At the r²SCAN level, BaAgIn6 (space group P4/mmm, no. 123) shows an E_form of -0.35 eV per atom.

According to r²SCAN, L12 MnNi3 (space group Pm-3m) has an E_form of -0.21 eV per atom.